{"formula": "reaction ZrI4* + AlH2* → AlH2I* + ZrI3* on D023-ZrAl3(110)", "xc": "non-spin-polarized r²SCAN+rVV10//rev-vdW-DF2 in VASP", "remark": "the same calculation in rev-vdW-DF2 missed its lab check; these minima needn't be the lowest", "forward barrier height from the neighbouring reactant-side minimum to the transition state [eV]": 0.517, "E_a,rev from the local minimum directly following the TS [eV]": 0.118}
{"formula": "SiCl3I* → SiCl3* + I* step on a NiSi(010) slab", "xc": "non-spin-polarized r²SCAN+rVV10//rev-vdW-DF2", "remark": "the same calculation in rev-vdW-DF2 missed its lab check; these minima needn't be the lowest", "forward barrier height from the neighbouring reactant-side minimum to the transition state [eV]": 0.317, "E_a,rev from the local minimum directly following the TS [eV]": 1.826}